First-principles data

DD-PBE0 on HSE06 geometries run on tetragonal strontium titanium oxide, Al atom occupying a Ti lattice site, charge 0, spin 1/2, about C1 symmetry, nucleus: Sr with 12 O at 2.65 to 2.86 Å, 2.79 Å from the atom with the most spin, mean of 2 alike (remark: this charge is never the stable one; some of the distortion may be the host's own; the isotropic part lacks core polarization) finished: isotropic hyperfine interaction constant A_iso for ⁸⁷Sr = 3.18 MHz, axial part (A∥ − A_iso)/2 of the ⁸⁷Sr hyperfine interaction = -0.23 MHz